Calculated properties

AlIn<sub>3</sub>Sb<sub>2</sub>Bi<sub>2</sub> (Fmm2, orthorhombic)
functional: SCAN0
remark: doubtful: it includes the strain energy of another functional's geometry
energy of mixing from In2SbBi and Al2SbBi in the P-4m2 structure: 9.857 meV/atom

Al<sub>3</sub>InSb<sub>2</sub>Bi<sub>2</sub> (Fmm2, orthorhombic)
functional: LDA
remark: doubtful: it includes the strain energy of another functional's geometry
energy of mixing from In2SbBi and Al2SbBi in the P-4m2 structure: 2.456 meV/atom